InGaZnO4 (R3m) containing 1.4×10²¹ cm⁻³ of Re_Zn defects (11.1% of Zn sites), crystal with Ga and Zn in separate layers, ordered array of neutral dopants, lattice fixed at undoped r2SCAN, site symmetry 1, no SOC by r2SCAN (remark: not checked against measurements; another form is close in energy, and other methods may prefer it) -> rigid-band Fermi level above the CBM of the pristine host at the same electron density 1.338 eV, g(E_F) of the undoped host in the rigid-band model at equal electron concentration 2.1e+21 per eV per cm³
ZnO (P63mc) with Br on 1.39% of the O sites (5.9×10²⁰ cm⁻³), periodic array of neutral dopants, at the undoped r2SCAN lattice, no spin-orbit coupling by r2SCAN (remark: not checked against measurements) -> E_F − E_C 0.867 eV